Formula & System & Method & Remark & log10 of the uptake rate ratio of Mo(110) to Si₃N₄ at 150 °C & log10 of the uptake rate ratio of Mo(110) to Si₃N₄ at 250 °C & log10 of the uptake rate ratio of Mo(110) to Si₃N₄ at 350 °C \\
\hline
bare Mo(110) versus amorphous Si3N4 with 4.3 NH2 and 4.3 NH per nm² & initial uptake of bis(acetylacetonato)dioxomolybdenum with no inhibitor, precursor at 10 Pa & transition-state theory on r²SCAN+rVV10 (no better than guessing on published processes) & this method missed its lab check on sticking probabilities; first steps on ideal surfaces, not a film's selectivity; one patch of a glass that a learned potential made; the slab has a lower form; this approach missed its lab check on selectivity; uptake on Mo(110) may be too high; uptake on Si3N4 may be too low & 1.2 & 2.2 & 3.0 \\